| Compound | Space group | Case | Method | Remark | Result |
|---|---|---|---|---|---|
| As dangling bond (backed by one Al, one Ga and one In) near the interface of Al2O3 on As-terminated In0.5Ga0.5As(001) | - | 1.0 Å into the In0.5Ga0.5As from interface 2, the lower As-terminated (001) face of In0.5Ga0.5As against Al2O3, total charge -1, reaction: As-H + H in a bond of the channel → bare As + H2 | r²SCAN | one path at one site in one model; the bonds that change differ from those named; an end point may not be fully relaxed; the products have a lower arrangement; only H's modes are counted, with one too many at the saddle; not checked against measurements | ZPE correction to Ea,fwd with ordinary hydrogen (protium) -0.057 eV; forward-barrier shift from zero-point motion with deuterium -0.040 eV; ZPE correction to the reverse activation energy (H) -0.034 eV; ZPE correction to the reverse activation energy (D) -0.024 eV; ZPE correction to ΔE_rxn with ordinary hydrogen (protium) -0.023 eV; ZPE correction to the reaction energy (D) -0.016 eV |
| interstitial O near the interface of amorphous Al2O3 on amorphous InGa3Zn2O8 | - | 2.4 Å into the amorphous Al2O3 from interface 1, bonded to 3 Al + 1 O at charge 0, bonded to 4 Al at charge -2 | HSE | one site in one model; a metastable level; this method missed its lab check; includes rebonding | ΔQ between the relaxed geometries of charge states 0 and -1 13.0 amu^½ Å |
| SiO2(0001) (α-quartz) with a surface hydroxyl density of 9.7 nm⁻² in the form of geminal silanols | - | etch step (*O)2Si(OH)2 + HF(g) + NH3(g) → (*O)SiF(OH)2 + *OH + NH3(g) (HF breaking the Si-O back bond, with NH3 as the proton's relay), 1.44 nm² cell | RPBE//r2SCAN+rVV10 | r2SCAN+rVV10 missed its lab check on barriers; a lower path may exist | activation barrier relative to the adsorbed state 1.97 eV |
| tungstenite (WS2) | P63/mmc | Au substitutional on W | DD-RSH-CAM | spin-orbit coupling matters here, and is left out; less sure for a partly filled d or f shell; a charge may not be stable | E(+1/0) - E_VBM 0.24 eV; E_CBM - E(+1/0) 1.38 eV |
| La2Si2O7 glass | - | reaction Si-O + NH3 → Si-NH2 + H-O of one molecule with one Si-O bond, at one 1.63 Å bond picked for a low transition state, with the attacked Si bonded to 4 O, and the leaving O to 1 Si and 2 La at angles of 100° and 130° to the bond | r2SCAN+rVV10 | not checked against measurements; a learned potential made the glass; other bonds change too; the search is unsure in glasses with a metal; includes a lasting rearrangement of the glass | ΔE(free molecule + empty glass → pre-reaction complex) -0.53 eV |
| amorphous In2O3 | - | In atom (bonded to 5 O; to 6 O without the defect; 3.93 Å from the defect) at an O vacancy (charge +2; the missing O was bonded to 4 In; nearest metals In at 2.1 Å, In at 2.3 Å, In at 2.6 Å, In at 2.7 Å and In at 3.3 Å) | LAK on r2SCAN geometries | such values missed their lab check, which had only other elements; a learned potential made the glass | ¹¹⁵In quadrupolar coupling constant C_Q 245 MHz |
| the gas-phase abstraction Cu(P(CH3)3)Cp + O → Cu(P(CH2)(CH3)2)Cp + OH | - | - | transition-state theory with Eckart tunneling on ωB97M-V//ωB97X-D3(BJ) | not checked against measurements; in ωB97M-V at 300 °C it's limited by collisions, so only an upper bound; overstated, as the saddle lies below the reactants; the pair may be trapped as a complex | log10 of the high-pressure-limit rate constant (cm³ molecule⁻¹ s⁻¹) at 100 °C -9.2; log10 of the high-pressure-limit rate constant (cm³ molecule⁻¹ s⁻¹) at 200 °C -9.2; log10 of the high-pressure-limit rate constant (cm³ molecule⁻¹ s⁻¹) at 300 °C -9.1; log10 of the high-pressure-limit rate constant (cm³ molecule⁻¹ s⁻¹) at 400 °C -9.1 |
| bare monoclinic-phase HfO2 (001) substrate | - | surface O atom (bonded to Hf, and to C of the adsorbate; 0.7 Å above the adsorbate-free surface's top heavy atom) beside reacted hexafluoroacetylacetone (enol) (split into C5HF6O2 (on Hf and O) and H (on O)), coverage 0.95 per nm² | r2SCAN on r2SCAN+rVV10 geometries | the surface is metastable, as it has a lower form; other products may be lower | ground-state Bader charge of O -1.23 e; Bader charge on O in the core-hole state, including the charge of the hole -0.71 e |
| C_O point defect close to the interface of amorphous SiO2 on amorphous InGaZnO4 | - | 1.7 Å into the amorphous InGaZnO4 from interface 1 | HSE | one site in one model; one charge is only metastable; includes a wider rearrangement of the stack; an unsure charge correction; its depth differs with its charge; this method missed its lab check | Fermi level above the amorphous InGaZnO4 VBM at which charge states +6 and +5 have equal formation energy 4.23 eV |
| wurtzite GaN | P63mc | complex of an As substitutional on N and a Mn substitutional on Ga, charge +2, spin 1, about C3v symmetry, nucleus: As with 1 Mn at 2.23 Å and 3 Ga at 2.32 Å, part of the defect, 2.23 Å from the atom with the most spin | HSE | the isotropic part lacks core polarization; in a test radical the isotropic part was over 25% off the all-electron value | ⁷⁵As isotropic hyperfine coupling constant a_iso -18.4 MHz; ⁷⁵As anisotropic hyperfine constant b (A∥ = a + 2b) -28.3 MHz |
| zirconium at the (11-21)[1-100] symmetric tilt grain boundary in hcp ruthenium | - | substituting for Ru on the boundary plane, one solute atom per 0.84 nm² | r²SCAN | this method missed its lab check | segregation energy relative to a substitutional site in bulk Ru (negative = favorable segregation) -0.33 eV |
| amorphous Ga-Zn-O with Ga:Zn = 2:1 | - | O atom (bonded to 2 Ga and 1 Zn; 2.48 Å from the defect) at interstitial H (charge -1; as a hydroxyl; nearest metals Ga at 2.5 Å, Zn at 2.6 Å, Ga at 2.7 Å, Zn at 2.7 Å and Zn at 2.9 Å) | r²SCAN | not checked against measurements; a learned potential made the glass; metals trap two of the electrons; includes a lasting rearrangement of the glass; without the cell's charged background, about 0.2 eV higher per unit of positive charge; with the core hole its sign may differ | initial-state ΔBE(O 1s) vs. the O mean in the defect-free film -0.64 eV; O 1s binding energy shift without final-state effects, relative to the same atom in the absence of the defect -0.49 eV |
| bixbyite Y2O3 | - | complex of a Ge substitutional on Y and a native O interstitial, charge +2, spin 1/2, on the Y site with 6 O at a mean 2.28 Å, about C1 symmetry, nucleus: O with 4 Y at 2.23 to 2.34 Å, 2.73 Å from the atom with the most spin | r2SCAN on HSE06 geometries | - | ¹⁷O quadrupole coupling constant 1.00 MHz; local spin population from Voronoi analysis 0.079 electrons |
| Zr | P63/mmc | vacancy-mediated Re diffusion, on Zr's site, paired with a vacancy of Zr | r²SCAN | - | Re magnetic moment at the saddle point 0 μB; relaxation volume ΔV_rel at the transition state -23.3 Å3; nearest rhenium-zirconium distance at the transition state 2.52 Å |
| hydroxylated m-ZrO2(-111) at a bridging OH coverage of 4.5 nm⁻² | - | C atom (in C12H10Co2O6; bonded to O and Co; one of 5 alike) of reacted dicobalt hexacarbonyl tert-butylacetylene (rearranged), coverage 0.75 per nm² | HSE06 ΔSCF on r2SCAN+rVV10 geometries | its lab check passed, but had no case like this; other products may be lower; less sure, as electrons probably drifted into a level that the hole pulls down | C 1s core-level binding energy (CLBE, from the surface's pre-adsorption vacuum level, aligned to one measured peak) 292.66 eV |
| substitutional Ag at a lattice site 3.4 Å below the ferromagnetic Ni(100) surface | - | - | r2SCAN+rVV10 on rescaled rev-vdW-DF2 geometries | the same calculation in rev-vdW-DF2 missed its lab check on pure metals | E_f(Ag_Ni) vs. solid Ag and FM bulk Ni 1.25 eV; energy of the impurity at this site relative to the same kind of site 5.2 Å deep (negative means more stable here) -0.03 eV |
| CH2CHCH2 loss from Mo(CH2CHCH2)4* to give Mo(CH2CHCH2)3* and CH2CHCH2* on Mo(110) with a pre-existing adlayer of 2.9 CH2CHCH2 per nm² | - | 1.75 nm² cell | harmonic transition-state theory on r2SCAN+rVV10//rev-vdW-DF2 | the same calculation in rev-vdW-DF2 missed its lab check on clean surfaces' barriers; the layer rearranges into a higher form than its reference, and a lower one may exist; the search may have missed a lower arrangement of the layer; any barrier to entering the layer is left out; no saddle, and the path may rise further; may be too fast, as any rise to the separated fragments isn't counted | common logarithm of the reaction probability per surface collision from the gas phase at 300 °C, layer blocking not included 0.0 |
| amorphous In-Ga-Zn oxide (In:Ga:Zn = 1:2:1) | - | Zn atom (bonded to 4 O and 1 H; to 6 O without the defect; 1.79 Å from the defect) at an O vacancy with one H 3.3 Å away (charge -1; as H on metal; the missing O was bonded to 2 Ga and 1 Zn; the metals nearest to the vacant site are In at 1.5 Å, Ga at 1.8 Å, Zn at 2.1 Å, In at 3.2 Å and Ga at 3.3 Å) | LAK on r2SCAN geometries | such values missed their lab check; a learned potential made the glass; metals trap two of the electrons, and in HSE06 such forms are almost never as stable as charge +1 | C_Q(⁶⁷Zn) 13.9 MHz |
| an In dangling bond (backed by two P and one O) near the interface of Al2O3 on In-terminated InP(001) | - | 0.4 Å into the InP from interface 2, the lower cation-terminated (001) face of InP against Al2O3, total charge 0, reaction: In-H + H′2 → In-H′ + HH′ | r²SCAN | one path at one site in one model; the products have a lower arrangement; not checked against measurements | energy of the final configuration relative to an isolated uncharged passivated centre and one H2 molecule in vacuum 0.30 eV |
| wurtzite AlN | P63mc | Zr on Al's site next to interstitial N, charge 0, atom: Al with 5 N at 1.90 to 1.93 Å, 1.9 Å from the defect | HSE06 ΔSCF on r2SCAN geometries | such values missed their lab check, which had only other elements | binding-energy shift of the Al 2p photoemission peak from its position in the defect-free material -0.18 eV |
| WSi2 (tungsten silicide) | I4/mmm | Cd_i diffusion | r²SCAN | not checked against measurements; a lower, disordered structure isn't counted | barrier to migration parallel to the (001) plane 1.19 eV; Em (3D), upper bound 3.47 eV |
| MoN (molybdenum nitride) | Pnma | P_i diffusion, at rest P takes a site of N and pushes that atom out, in the slowest direction, along [100] | RPBE + harmonic transition-state theory on rescaled r2SCAN geometries and vibrations | not checked against measurements; the small cell strains the interstitial, raising its energy; the small cell strains the saddle, raising its energy; one saddle of the network is mostly a move of host atoms, with an assumed prefactor; a lower path may have been missed; most of the impurity would be trapped at vacancies, so a measured diffusivity would be lower; reaching this path from the most stable site may cost more | common logarithm of the diffusion constant in m² s⁻¹ at 100 °C -57.6; common logarithm of the diffusion constant in m² s⁻¹ at 400 °C -34.8; common logarithm of the diffusion constant in m² s⁻¹ at 800 °C -24.2; Arrhenius activation energy Ea of diffusion at 400 °C 3.79 eV; log₁₀[D₀/(m² s⁻¹)] at 400 °C -6.4 |
| normal Si-Si bond with an extra F atom near the interface of SiO2 on the (001) face of Si0.5Ge0.5 strained to Si | - | 1.6 Å into the Si0.5Ge0.5 from interface 1 | HSE | one site in one model; shallow levels aren't counted; its depth differs with its charge | preferred charge state in the p-type limit (Fermi level at the Si0.5Ge0.5 VBM) 1 e; stable charge state at the CBM of Si0.5Ge0.5 -1 e |
| CoSi | P213 | randomly placed interstitial O atoms, 6.2 per 100 lattice sites, begun with parallel moments, atoms at rest, averaged over directions | PBEsol + Kubo-Greenwood | not checked against measurements; unreliable and perhaps mostly an artifact, as the method gives even the perfect crystal a sizable resistivity; the host has few or slow carriers, so it may be off severalfold | ρ0↑ (↑ = spin parallel to the starting moments) 860 μΩ cm; residual electrical resistivity of the down-spin subband alone (initial moments taken as spin up) 890 μΩ cm |